bare Cu(111) surface relative to amorphous SiO2 with 4.1 OH nm⁻², initial uptake of HfCl4 after the inhibitor pyrrole (100 Pa; a full layer wherever it stays), precursor pressure of 10 Pa by transition-state theory on rev-vdW-DF2//r²SCAN+rVV10 (no better than guessing on published processes) (remark: this method missed its lab check on sticking probabilities; first steps on ideal surfaces, not a film's selectivity; one patch of a glass that a learned potential made; the limits are for a further step that takes 1 s or no time; the slab has a lower form; this approach missed its lab check on selectivity; uptake on Cu(111) is rough; uptake on SiO2 is rough) -> lower limit of log_10[R_uptake(Cu(111))/R_uptake(SiO2)] at 150 °C -8.7, lower limit of log_10[R_uptake(Cu(111))/R_uptake(SiO2)] at 250 °C -9.8, lower limit of log_10[R_uptake(Cu(111))/R_uptake(SiO2)] at 350 °C -10.1, upper limit of the common logarithm of the uptake rate on Cu(111) divided by that on SiO2, 150 °C 0.1, upper limit of the common logarithm of the uptake rate on Cu(111) divided by that on SiO2, 250 °C 0.4, upper limit of the common logarithm of the uptake rate on Cu(111) divided by that on SiO2, 350 °C 0.9